Computed values

baddeleyite-type HfO2, (Ti_Hf–S_O) defect complex
functional: r²SCAN
remark: S_O–Ti_Hf(+6) may not be converged; the host may rearrange around S_O–Ti_Hf(+6); the host may rearrange around S_O(+6); S_O(+6) may not be converged
binding energy (> 0 is attractive) for (S_O–Ti_Hf)^•••••• formed from S_O^•••••• + Ti_Hf^×: 1.12 eV

cubic BAs (F-43m), vacancy of As next to interstitial H
functional: HSE
remark: v_As–H_i can rearrange into a lower defect; v_As(+1) can rearrange into a lower defect
binding energy (> 0 is attractive) for (V_As–H_i)^• formed from V_As^• + H_i^×: 3.43 eV

bixbyite In2O3 (Ia-3), (Si_In–C_O) defect complex
functional: HSE
remark: C_O–Si_In(+5) has rearranged away from the named sites; C_O–Si_In(+5) may not be converged; C_O(+6) may not be converged
binding energy (> 0 is attractive) for EF = Ev + Eg/2: 0.64 eV

diamond-cubic Ge (Fd-3m), interstitial H next to interstitial H
functional: HSE
binding energy (> 0 is attractive) for (H_i–H_i)^× formed from H_i′ + H_i^•: 2.15 eV

β-Ga2O3 (C2/m), (Ca_Ga–Al_Ga) defect complex
functional: HSE
binding energy (> 0 is attractive) for (Al_Ga–Ca_Ga)^• formed from Al_Ga^× + Ca_Ga^•: 0.12 eV
binding energy (> 0 is attractive) for (Al_Ga–Ca_Ga)^× formed from Al_Ga^× + Ca_Ga^×: 0.10 eV
binding energy (> 0 is attractive) for (Al_Ga–Ca_Ga)′ formed from Al_Ga^× + Ca_Ga′: 0.05 eV

cubic GaP, (Si_Ga–O_P) defect complex
functional: r²SCAN
binding energy (> 0 is attractive) for (O_P–Si_Ga)^•• formed from O_P^• + Si_Ga^•: -0.03 eV
binding energy (> 0 is attractive) for (O_P–Si_Ga)^× formed from O_P′ + Si_Ga^•: 0.98 eV

wurtzite AlN, (V_Al–B_Al) defect complex
functional: HSE
remark: B_Al–v_Al(+3) can rearrange into a lower defect; the host may rearrange around B_Al–v_Al(+3); B_Al–v_Al can rearrange into a lower defect; v_Al can rearrange into a lower defect
binding energy (> 0 is attractive) for (B_Al–V_Al)^••• formed from B_Al^• + V_Al^• + h⁺: 0.53 eV

theta-Al2O3 (C2/m), (Mg_Al–Ga_Al) defect complex
functional: r²SCAN
binding energy (> 0 is attractive) for (Ga_Al–Mg_Al)^× formed from Ga_Al^× + Mg_Al^×: -0.01 eV
binding energy (> 0 is attractive) for (Ga_Al–Mg_Al)′ formed from Ga_Al^× + Mg_Al′: -0.01 eV